{"compound": "H-covered diamond(111)", "system": "neutral S atom on C's site, 0.88 nm² cell", "method": "r2SCAN+rVV10", "remark": "a carrier lies partly on the slab's underside", "Bader charge of the S atom (in the top atomic layer) [e]": 0.44, "Bader charge of the S atom (in the top atomic layer, without that site's H) [e]": 0.14}